Calculated properties

r2SCAN predicts that an In atom (with a share of the trapped electrons; neighbours O at 2.13, 2.13 and 2.18 Å; nearest metal Zn at 3.04 Å; 1.7 Å from the defect) at an O vacancy (charge 0; the missing O was bonded to 2 In, 1 Ga and 1 Zn; nearest metals In at 1.7 Å, Ga at 1.8 Å, Zn at 2.2 Å, In at 2.4 Å and In at 3.4 Å) in amorphous indium gallium zinc oxide with an atomic ratio of In:Ga:Zn = 3:2:1 (remark: a learned potential made the glass) has a gain of s electrons in the atom's sphere (relative to the same atom without the defect) of 0.14.